DFT results

[PET-OMat-S (machine-learned potential)] Mg2BeS2Te (Cmc21) (remark: without LO-TO splitting): highest-frequency Γ mode without LO–TO splitting = 517 cm⁻¹
[PET-OMat-S (machine-learned potential)] monoclinic Al3 As2 Ga5 N6 (Cm) (remark: without LO-TO splitting): highest-frequency Γ mode without LO–TO splitting = 695 cm⁻¹
[SevenNet-l3i5 (machine-learned potential)] Cs2YScTe4 (P-3m1) (remark: without LO-TO splitting): highest-frequency Γ mode without LO–TO splitting = 214 cm⁻¹
[PET-MAD-S 1.6 (machine-learned potential)] rhombohedral Al7 Cd2 Y3 (R-3m) (remark: without LO-TO splitting): highest-frequency Γ mode without LO–TO splitting = 369 cm⁻¹
[PET-OMat-S+D3(BJ) (machine-learned potential)] rhombohedral Ni1 Pt1 Si2 Ti2 (R3m) (remark: without LO-TO splitting): highest-frequency Γ mode without LO–TO splitting = 351 cm⁻¹
[DFT-HSE06] Ni2CuSn (P4/mmm) (remark: without LO-TO splitting): highest-frequency Γ mode without LO–TO splitting = 237 cm⁻¹
[MACE-MPA-0 (machine-learned potential)] rhombohedral Al2 Ge1 Mn1 O6 (R3) (remark: without LO-TO splitting): highest-frequency Γ mode without LO–TO splitting = 691 cm⁻¹
[GFN1-xTB (tight binding)] CuPt-ordered GaP0.5As0.5, 1 GPa (remark: without LO-TO splitting): highest-frequency Γ mode without LO–TO splitting = 311 cm⁻¹
[DFT-HSE06] TaRh2Al5 (I4/mmm) (remark: without LO-TO splitting): highest-frequency Γ mode without LO–TO splitting = 376 cm⁻¹
[PET-OMat-S (machine-learned potential)] trigonal Ag1 Au2 Cu1 In2 (P3m1) (remark: without LO-TO splitting): highest-frequency Γ mode without LO–TO splitting = 156 cm⁻¹
[PET-OMat-S (machine-learned potential)] rhombohedral Ir3 Mg4 (R-3m) (remark: doubtful: it relaxed to a cell whose proportions differ from the given one's by over 8%; without LO-TO splitting): highest-frequency Γ mode without LO–TO splitting = 324 cm⁻¹
[DFT-PBEsol] orthorhombic Cl4 Na2 Sn1 (Cmmm) (remark: without LO-TO splitting): highest-frequency Γ mode without LO–TO splitting = 205 cm⁻¹
[MACE-MPA-0 (machine-learned potential)] monoclinic Mg3 N4 W1 (C2/m) (remark: without LO-TO splitting): highest-frequency Γ mode without LO–TO splitting = 820 cm⁻¹
[PBEsol+D3(BJ)] montroydite (HgO) (Pnma), ε_[100] = -0.75%, uniaxial (remark: doubtful: it relaxed to a cell whose proportions differ from the given one's by over 8%; without LO-TO splitting): highest-frequency Γ mode without LO–TO splitting = 458 cm⁻¹
[MACE-MPA-0 (machine-learned potential)] orthorhombic Au1 Ta4 (Fmmm) (remark: without LO-TO splitting): highest-frequency Γ mode without LO–TO splitting = 137 cm⁻¹
[PET-OMAD-S (machine-learned potential)] monoclinic Bi1 Cs2 S4 Y1 (P2/m) (remark: without LO-TO splitting): highest-frequency Γ mode without LO–TO splitting = 257 cm⁻¹